Simulation summary

Calculations on the aqueous oxidation of the Si-H bond of Si(SiH3)(SnH3)(OH)-H (a cluster model of SiGeSn) by peracetic acid (3 further explicit waters, etchant at 1 mol/L, multistep oxidation) with PBE0-D3(BJ)/SMD//B3LYP-D4 (remark: this method missed its lab check) yield a Δ‡G at 25 °C (greatest increase from the reactants or any preceding local minimum) of 92.4 kJ mol⁻¹ and a log₁₀(k_TST/s⁻¹) per bond (25 °C, [etchant] = 1 M) of -3.4.